formula, space group, system, functional, remark, vibrational energy ħω of F in the fixed host (lower of two modes across the path) [meV], vibrational energy ħω of F in the fixed host (higher of two modes across the path) [meV]
NbB2, No. 191, "interstitial fluorine (F_i) diffusion, at the highest saddle for diffusion in three dimensions, F next to 2 B", DFT-r2SCAN, "the real crystal is probably full of vacancies, unlike this ideal one", 43, 82